Pb₂RuBiO₆, film, in (001) orientation,, thickness ≈ 8 Å, indices referred to the ordered cell, Sn substituted for the outermost Pb by PBEsol+DMFT → largest screened d-shell local moment in the paramagnetic phase 2.285 μB, instantaneous d-shell moment (maximum over sites) 2.612 μB